Compound  Space group  Case  Functional  Result
Y2BC  C2/m, #12  spin-orbit: if heavy  linear response in r2SCAN  total EPC strength 0.30
AgMg2InSe4  Cm, #8  -  derived from AMSET without the carriers' screening of phonons (r2SCAN's bands fitted to HSE06's, with spin-orbit coupling), and from the phonons' Boltzmann equation (r2SCAN+rVV10)  figure of merit zT at 900 K and optimal electron doping, with κl scaled from its 300 K value 0.7
(1 3 0)-oriented DyGaSn surface  Cmcm, #63  -  r2SCAN meta-GGA  WF 4.14 eV
Ca4Ta3NbN8  P2/m  -  r2SCAN meta-GGA  E_f -1.43 eV per atom